First-principles data

## Si(100)-2×1 saturated with coadsorbed OH and H (one pair per dimer, all OH on one side of the row), reaction O-H* + AlMe2(OiPr) → O-AlMe(OiPr)* + CH4 (first ligand exchange), lateral cell size 1.18 nm²
HSE06-D3(BJ)//r²SCAN+rVV10 results
remark: its k-points omit Γ, so the gap may be too wide
lowest unoccupied orbital energy of the slab on the vacuum scale after the step, once any gaseous product has left: -2.94 eV

## (0001)-oriented beta-Si3N4 with surface concentrations of 6.0 NH2/nm2 and 6.0 NH/nm2, reaction N-AlEt2* + NH3 + NH3 → N-AlEt(NH2)* + C2H6 + NH3 (co-reactant's ligand exchange; following N-H* + AlEt3 → N-AlEt2* + C2H6; the grafted Al is bonded to one N and two NH2 of the surface), lateral cell size 1.50 nm²
HSE06-D3(BJ)//r²SCAN+rVV10 results
lowest unoccupied orbital energy of the slab on the vacuum scale after the step, once any gaseous product has left: -0.88 eV

## (2×1) Ge(100) with one hydrogen atom chemisorbed on each atom of the surface dimers, etch step (*Ge)2(*GeH)Ge• + CH3F(g) → (*Ge)2(*GeH)GeF + CH3(g) (the dangling bond taking F from CH3F), 1.28 nm² slab model
HSE06-D3(BJ)//r²SCAN+rVV10 results
remark: its k-points omit Γ, so the gap may be too wide
lowest unoccupied orbital energy ε_LUMO of the slab relative to E_vac (post-step, any volatile product removed): -3.66 eV

## α-cristobalite SiO2(101) slab with 4.9 single Si–OH groups per square nanometer of surface, reaction O-Si(SiCl3)Cl2* + iPrOH → O-Si(SiCl3)Cl(OiPr)* + HCl (co-reactant's ligand exchange; following O-H* + Si2Cl6 → O-Si(SiCl3)Cl2* + HCl; the grafted Si is bonded to one O of the surface; SiCl3 = trichlorosilyl), lateral cell size 1.63 nm²
HSE06-D3(BJ)//r²SCAN+rVV10 results
lowest unoccupied orbital energy of the slab on the vacuum scale after the step, once any gaseous product has left: -1.23 eV